Simulation summary

According to DFT-r2SCAN, Cl_{i} in CaSi2 (R-3m) (remark: a host atom left its site as it relaxed) has a relaxation volume (192-site supercell) of 26.2 Å³, a distance from the defect atom to the nearest Ca atom of 2.51 Å and a Bader charge of the Cl defect atom of -0.84 e.